r2SCAN predicts that intermetallic Au5Ag (Cmmm) ([010] axis strained uniaxially by -0.5%) has a cell volume per atom of 17.5 A^3/atom.
r2SCAN predicts that intermetallic CrFeCoSn (F-43m) (remark: doubtful: the cells may be in different spin or electronic states, so their differences needn't come from the stated change) has a DOS within ~0.2 eV of E_F of 0.669 states/eV per atom, an average Fermi velocity of 2.870 10⁵ m/s, a degree of spin polarisation around E_F of 31.54 % and a maximum spin magnetic moment on a single atom of 3.105 μ_B.
AM05 gives Cs2SiCl5I (I4mm) a reciprocal of the direction-averaged inverse hole effective mass of 1.160 m0.
PET-OMAD-S+D3(BJ) (machine-learned potential) predicts that Hf2SnSSe5 (P3m1) (+0.8% uniaxial strain along [11-20]) has a strain energy E_s of 0.462 meV atom⁻¹ and an axial stress under uniaxial loading (tensile positive) of 0.819 GPa.